[PBEsol] rhombohedral In₃Al₂SbAs₄ in #160: E_form = -0.21 eV per atom